| formula | symmetry | case | functional | remark | result |
|---|---|---|---|---|---|
| diamond-cubic Ge | Fd-3m | germanium interstitial, at the measured lattice, charge +1, spin 1/2, about Cs symmetry, nucleus: Ge with 4 Ge at 2.41 to 2.55 Å, part of the defect and with the most spin | DD-PBE0 on HSE06 geometries | this charge is never the stable one; the isotropic part lacks core polarization | isotropic component of the germanium-73 hyperfine tensor -58.5 MHz; b(⁷³Ge) (hyperfine tensor with A∥ = a + 2b) -17.6 MHz |
| baddeleyite-type HfO2 | - | nitrogen at an interstitial site, charge +2, C1 symmetry, local vibrational mode: the 2nd highest of 2, an asymmetric O-N-O stretch | PBEsol at r2SCAN's lattice | its lab check passed, but had no case like this | harmonic vibrational wavenumber 927 1/cm |
| clean (111) surface of copper | - | band of the symmetric Hf-Cl stretch of Cl bonded to Hf (one mode per cell) at the reacting site after the step HfCl4 → HfCl3* + Cl*, lateral cell size 0.9 nm² | r2SCAN+rVV10 | such values missed their lab check in r2SCAN+rVV10; the product may have lower forms | ω_harm 361 1/cm |
| 4H-SiC(000-1) with bilayer steps and hydrogen termination | - | band of the Si-H stretch of SiH bonded to three C (2 modes per cell) at the reacting site before the step H* + H* → H2(g) (at two neighbouring atoms of a step's edge (Si-H and Si-H); with very narrow terraces), lateral cell size 2.6 nm² | DFT-PBEsol | - | harmonic band position averaged over modes with intensities as weights 2064 1/cm |
| melt-quenched amorphous InGaZnO4 (quench rate 3 K/ps) | - | O atom (bonded to 1 In and 2 Ga at 1.79 to 2.25 Å), defect-free quenched configuration #3 | LAK on r2SCAN geometries | such values missed their lab check; a learned potential made the glass | C_Q (e²qQ/h) of ¹⁷O 4.56 MHz |
| diamond cubic Si | Fd-3m | Ge on Si's site | r2SCAN with HSE06 band edges | - | sole stable charge state 0.00 e |
| gas-phase dissociative electron attachment e⁻ + α-terpinene → C9H13⁻ (SMILES C[CH]C1=CC=C(C)CC1) + CH3 | - | parent molecule: 1-isopropyl-4-methyl-1,3-cyclohexadiene | B2GP-PLYP-D3(BJ)//ωB97X-D3(BJ) | not checked against measurements | thermochemical threshold Eth(0 K) 2.10 eV |
| Si2ON2 | Cmc21 | interstitial W | r2SCAN with HSE06 band edges | a lower state may be missing; a charge may not be stable | zero-phonon line (ZPL) for electron capture at q = +1 3.49 eV; dFC (electron capture, initial charge state +1) 1.40 eV; mean phonon energy of the q → q − 1 electron-capture transition with q = +1 53 meV; lower bound on the HR factor for electron capture at charge +1 26.5; classical barrier for electron capture by multiphonon emission at a center of charge +1 0.77 eV; full width at half maximum of the emission band at 300 K for electron capture at charge +1 0.73 eV |
| unsaturated Ga bond with As_2O back-bonds near the interface of Al2O3 on cation-terminated In0.5Ga0.5As(001) | - | 0.5 Å into the In0.5Ga0.5As from interface 2, the lower cation-terminated (001) face of In0.5Ga0.5As against Al2O3, total charge +1, reaction: Ga-H + H on an anion → bare Ga + H2 | r2SCAN + harmonic transition-state theory | one path at one site in one model; only H's modes are counted, with one too many at the saddle; no tunnelling; not checked against measurements | deuterium kinetic isotope effect (kH/kD) on the forward rate constant at 125 °C 1.9; deuterium kinetic isotope effect (kH/kD) on the forward rate constant at 400 °C 1.4; kH/kD for the reverse reaction at 125 °C 1.1; kH/kD for the reverse reaction at 400 °C 1.2 |
| the gas-phase reaction AsH2(vinyl) → AsH2 + vinyl | - | - | a collision-limit estimate on PBE0-D3(BJ) | not checked against measurements | upper limit of log10 k∞ (k∞ in s⁻¹) at 200 °C -13.8; upper limit of log10 k∞ (k∞ in s⁻¹) at 300 °C -8.2; upper limit of log10 k∞ (k∞ in s⁻¹) at 400 °C -4.3 |
| the aqueous equilibrium [TiOF2(OH)2]²⁻ + HF ⇌ [TiOF3(OH)]²⁻ + H2O | - | - | ωB97M-V/C-PCM//B3LYP-D4 with no outer waters | not checked against measurements, and ωB97M-V/SMD's mean absolute error on binding constants is 8.1 log units | base-10 logarithm of the equilibrium constant at 25 °C 13.1 |
| gas-phase ligand-exchange reaction WOCl4 + AlH3 → WH(O)Cl3 + AlH2Cl | - | - | r2SCAN-D4//ωB97X-D3(BJ) (ωB97X-V for some structures) | not checked against measurements | 298 K enthalpy of the transition structure for elementary step 2 of 2 on the singlet PES relative to infinitely separated reactants -77.1 kJ mol⁻¹ |
| w-Al0.67Sc0.33N:Y with Y at 2.08% of cation sites | - | fully relaxed, single Al31Sc16YN48 SQS, single domain | r2SCAN+rVV10 | not checked against measurements | piezoelectric tensor component e33 2.56 C m⁻²; piezoelectric tensor component e31 -0.74 C m⁻²; piezoelectric tensor component e15 -0.26 C m⁻²; effective e31 of a clamped film -2.43 C m⁻² |
| amorphous Ga2O3 (a-Ga2O3) | - | O atom (neighbours Ga at 1.84 Å (which has 4 O), Ga at 1.89 Å (5 O), Ga at 2.13 Å (5 O); 2.47 Å from the defect) at an O vacancy holding one H (charge -1; as H on metal; the missing O was bonded to 3 Ga; nearest metals Ga at 1.3 Å, Ga at 1.6 Å, Ga at 2.6 Å, Ga at 3.5 Å and Ga at 3.5 Å) | DFT-r2SCAN | not checked against measurements; a learned potential made the glass; metals trap two of the electrons, and in HSE06 such forms are almost never as stable as charge +1; without the cell's charged background, about 0.2 eV higher per unit of positive charge; with the core hole its sign may differ | O 1s binding energy shift without final-state effects, relative to the O average in the defect-free film -0.89 eV; initial-state O 1s core-level binding energy shift relative to the same atom in the defect-free structure -1.01 eV |
| Ru | P6_3/mmc | foreign Al atom on the (0001) crystal face, (01-19) vicinal surface, no reconstruction, A/B step alternation, avg. terrace width 10.5 Å, B step (close-packed edge, triangular microfacet), 1 Al per 8.1 Å of step length, E = 0 for Al on a top-layer Ru site at mid-terrace | DFT-PBEsol | not checked against measurements | relative energy of the solute on a step-edge Ru lattice site -0.11 eV; site energy of the solute embedded in the lower terrace in place of a top-layer ruthenium atom at the step foot 0.74 eV; site energy E_site as an adatom attached to the step edge (bulk reference for the extra host Ru atom) 0.38 eV; site energy of the solute adsorbed on the terrace, with a bulk reservoir for the extra ruthenium atom 1.22 eV |
| the reaction Mo(NH)F5* → Mo(HF)NF4* on Mo/N-terminated β-Mo2N(001) | - | - | optB88-vdW//rev-vdW-DF2 | this method puts whole depositions too far uphill | reaction energy with each species adsorbed separately 0.77 eV |
| pair of neutral O and Os atoms in vacuum | - | lowest-lying state found, measured from the free-atom dissociation limit | scalar-relativistic CCSD(T) | not checked against measurements; lacks spin-orbit coupling, which matters here | interatomic potential at 1.4 Å -2.883 eV; interatomic potential at 1.5 Å -4.653 eV |
| Ta | Im-3m | substitutional calcium | RPBE + defect scattering theory | - | dilute-limit defect resistivity per at.% 5.94 μΩ cm per at.% |
| Ga-As bond-breaking step in wet etching of GaAs (modeled by the Ga(OH)2(H2O)-AsH2 cluster) by liquid water | - | no further explicit waters, etchant at 1 mol/L, hydrolysis | LC-ωPBE-D3(BJ)/SMD//B3LYP-D4 | this method missed its lab check; no saddle was found, so a constrained structure stands in for it; includes the metal's uptake of water; the metal may hold too few waters | ΔG_TS2 relative to the free reactants (Ga-As breaking, T = 25 °C) 74.8 kJ mol⁻¹ |
| 2-atom Cu cluster on bare hexagonal La2O3(0001) | - | adsorbed without reacting with the surface | HSE06+D3(BJ)//r2SCAN+rVV10 | the same calculation in r2SCAN+rVV10 missed its lab check | energy of the heaped or upright form less the flat-lying form 0.09 eV |
| bare Mo(110) | - | C atom (in C6H5S; bonded to H and 2 C, and to 2 Mo of the surface) of reacted PhSH (split into C6H5S (on Mo) and H (on Mo)), coverage 0.89 per nm² | r2SCAN ΔSCF on r2SCAN+rVV10 geometries | not checked against measurements; other products may be lower | core-level C 1s binding-energy shift (relative to C bonded to H and 2 C in gaseous PhSH, 1.39 and 1.39 Å from its heavy neighbours, after adding the adsorbate-free surface's work function) -0.94 eV; initial-state part of the C 1s shift (relative to C bonded to H and 2 C in gaseous PhSH, 1.39 and 1.39 Å from its heavy neighbours, after adding the adsorbate-free surface's work function) 1.87 eV; final-state (screening) part of the C 1s shift (relative to C bonded to H and 2 C in gaseous PhSH, 1.39 and 1.39 Å from its heavy neighbours, after adding the adsorbate-free surface's work function) -2.81 eV |
| titanium-doped ZrO2 in the polar Pca2_1 phase, Ti on 6.25% of cation sites | - | epitaxially strained to the (111) plane of the polar phase at -1% biaxial strain, in its own lowest-energy orientation, single Zr30Ti2O64 SQS | r2SCAN+rVV10 | not checked against measurements | smallest of the three pseudocubic lattice parameters 5.019 Å; pseudocubic lattice parameter bpc, with apc ≤ bpc ≤ cpc 5.048 Å; longest pseudocubic lattice constant 5.239 Å |
| β-Ga2O3 (C2/m) with Si on 1.67% of the Ga sites (6.3×10²⁰ cm⁻³) | - | periodic array of neutral dopants, site beside 4 O, at the undoped r2SCAN lattice, no spin-orbit coupling | LAK on r2SCAN geometries | not checked against measurements | height of the Fermi level above the conduction band bottom for rigid-band doping of the pure crystal to the same free-electron density 0.820 eV; rigid-band density of states at the Fermi level of the undoped host at the same electron concentration 1.4e+21 per eV per cm³ |
| aqueous conversion of [Sc(HPO4)(H2O)5]⁺ (capped trigonal prismatic, singlet, ligand bound by 2 phosphoryl O, protonated at phosphoryl O) to [Sc(HPO4)(H2O)6]⁺ (capped octahedral, singlet, ligand bound by 1 phosphoryl O, protonated at phosphoryl O) | - | balanced by liquid water; ligand, in any protonation state: phosphate | ωB97M-V/SMD//B3LYP-D4 with 12 explicit outer waters and a learned potential's vibrations | not checked against measurements; unsure by about 10 kJ/mol | ΔG°(25 °C) 6.0 kJ mol⁻¹ |